DFT results

crystal; space group; system; method; remark; result
Cr1 Mo2 N4 Nb1; #156; substitutional Sb impurity at the Nb site, 1 in 4; DFT (r2SCAN); -; density of states within about 0.4 eV of the Fermi level 0.451 states/eV per atom
As1 Si1 Te2 Ti2; -; 2D slab; DFT (LDA); -; density of states within about 0.4 eV of the Fermi level 0.368 states/eV per atom
Ga2 La2 Sn1; #127; neutral La on the Ga site, 30-atom cell; r2SCAN+SOC; -; density of states within about 0.4 eV of the Fermi level 0.601 states/eV per atom
Au2 Mg1 Sn1; #123; -; DFT (LDA); -; density of states within about 0.4 eV of the Fermi level 0.334 states/eV per atom
A15 V3Ge; Pm-3n; Sn substituting for Ge, 1 in 8; hybrid DFT (HSE06); -; density of states within about 0.4 eV of the Fermi level 0.798 states/eV per atom
Cr2 Ti1; #227; substitutional Li impurity at the Ti site, 1 in 8; AM05; -; density of states within about 0.4 eV of the Fermi level 0.919 states/eV per atom
Nb1 S4 Te4 W3; #6; substitutional As impurity at the S site (site 2 of 4), 1 in 8; r2SCAN+D3(BJ); -; density of states within about 0.4 eV of the Fermi level 0.414 states/eV per atom
In5GaP2Sb4; P1; Cd substituting for In (site 3 of 5), 1 in 10; hybrid DFT (HSE06); -; density of states within about 0.4 eV of the Fermi level 0.151 states/eV per atom
Y6Rh5Ga; C2/m; neutral Y vacancy (next to 2 Ga, 6 Rh and 6 Y), 24-atom cell; r2SCAN+D3(BJ); -; density of states within about 0.4 eV of the Fermi level 0.581 states/eV per atom
Ag1 Bi1 Yb1; #186; substitutional In impurity at the Bi site, 1 in 12; DFT-PBEsol; doubtful: the average over energy may be far from the value at the Fermi level itself, and can even change the other way; density of states within about 0.4 eV of the Fermi level 4.752 states/eV per atom
Se1 Te7 Ti1 Zr3; #156; substitutional I impurity at the Te site (site 6 of 7), 1 in 21; MS0; -; density of states within about 0.4 eV of the Fermi level 0.388 states/eV per atom
Fe5 Ga7 Sc1; #8; -; HISS; -; "density of states within about 0.4 eV of the Fermi level 0.260 states/eV per atom; spin polarisation near the Fermi level -21.74 %; largest spin moment on one atom 3.063 μB"
B2 Mo3; #127; substitutional Ge impurity at the Mo site (6-fold site), 4.17% Ge; DFT-PBEsol; -; density of states within about 0.4 eV of the Fermi level 0.516 states/eV per atom
Ga2 Sc5 Te1; #69; substitutional Al impurity at the Ga site, 1 in 8; DFT (r2SCAN); -; density of states within about 0.4 eV of the Fermi level 1.063 states/eV per atom
Al3 Co1 Ru2; #139; substitutional Fe impurity at the Co site, 25% Fe; WC; doubtful; density of states within about 0.4 eV of the Fermi level 0.637 states/eV per atom
Au1 Mg2 Rh1; #225; neutral Rh on the Mg site, 32-atom cell; DFT (r2SCAN); -; density of states within about 0.4 eV of the Fermi level 0.484 states/eV per atom
NaCl-type uranium arsenide; -; substitutional Y impurity at the U site, 1 in 16; rVV10; -; "density of states within about 0.4 eV of the Fermi level 2.476 states/eV per atom; spin polarisation near the Fermi level 76.92 %; net spin moment of the cell 37.86 μB; largest spin moment on one atom 2.160 μB"
C2 Ta1 Ti1; #141; substitutional N impurity at the C site, 1 in 16; r2SCAN-L; -; density of states within about 0.4 eV of the Fermi level 0.288 states/eV per atom
ThSiSe; I4/mmm; -; DFT (r2SCAN); doubtful; density of states within about 0.4 eV of the Fermi level 0.159 states/eV per atom
Al6 Co5; #12; substitutional Sn impurity at the Al site (12-fold site), 1 in 18; HISS; -; density of states within about 0.4 eV of the Fermi level 0.229 states/eV per atom
Ag6 Al6 La1; #12; neutral Al on the Ag site (site 1 of 3), 26-atom cell; hybrid DFT (HSE06); -; density of states within about 0.4 eV of the Fermi level 0.273 states/eV per atom
Pd1 Sn1 Te4; #14; -; DFT-PBEsol; -; density of states within about 0.4 eV of the Fermi level 0.540 states/eV per atom
MAX-phase niobium gallium carbide; -; substitutional Li impurity at the Ga site, 1 in 8; DFT (r2SCAN); -; density of states within about 0.4 eV of the Fermi level 0.394 states/eV per atom
Fe11 Ge5; #221; -; r2SCAN+rVV10; -; "density of states within about 0.4 eV of the Fermi level 0.715 states/eV per atom; spin polarisation near the Fermi level -42.88 %; largest spin moment on one atom 2.850 μB"